Computed values

| Formula | Symmetry | System | Theory | Result |
|---|---|---|---|---|
| Sc4PdZnGa2 | R-3m | - | r²SCAN | volume 18.4 A^3/atom |
| Os2 Pu1 Si2 | I4/mmm, no. 139 | - | HSE03 | N(E) within ~0.2 eV of EF 0.453 states/eV per atom; spin polarization near the Fermi level 2.57 %; maximum site-projected spin moment 4.798 Bohr magnetons |
| Hf1 O3 Pb1(010) surface | P21/m, no. 11 | t_film = 10.3 Å | GGA-PBEsol | E_vac − E_VBM 5.19 eV |
| As2 S1 Sc3(010) surface | Immm, no. 71 | t_film = 10.7 Å | HSE03 | electron work function 3.37 eV |